DFT results

## MoRh5V4 (space group P4/mmm), Ti dopant on a vanadium site (site 1 of 2), dopant: Ti, 12.5%
r²SCAN results
mean density of states in a window of roughly ±0.4 eV centred on EF: 1.001 states/eV per atom

## CaRh9Y2 (space group C2/m), neutral vacancy on the Rh sublattice (site 1 of 3), cell size N_atoms = 36
HISS results
mean density of states in a window of roughly ±0.4 eV centred on EF: 0.551 states/eV per atom

## Br5Cs2Li2Na (space group C2/m)
PET-OMat-S+D3(BJ) (machine-learned potential) results
remark: doubtful: the cell and its end members may not have kept one structure
mixing enthalpy with respect to C2/m Cs2Li3Br5 and C2/m Cs2Na3Br5: -19.09 meV/atom

## CoRhTaZn (space group I-4m2)
r²SCAN results
cell volume per atom: 13.6 A^3/atom

## S3SeSnTa (space group P3m1), neutral vacancy on the S sublattice (site 2 of 3), 24-atom host supercell, chemical potentials taken from the elemental phases
MACE-MPA-0 (machine-learned potential) results
remark: doubtful: it includes the strain energy of another functional's geometry
formation energy: 1.18 eV

## TiCu3Al2 (space group P63/mmc), neutral Al vacancy, 48-atom cell
r²SCAN results
mean density of states in a window of roughly ±0.4 eV centred on EF: 0.477 states/eV per atom

## Cd4ZnSSe4 (space group R3m), (11-20) surface, 6.3 Å film
HSE06 results
calculated band gap Eg: 2.46 eV

## Y6SiTe3S2 (space group C2/m)
PET-OMat-S (machine-learned potential) results
remark: without LO-TO splitting
top zone-centre optical mode: 331 cm-1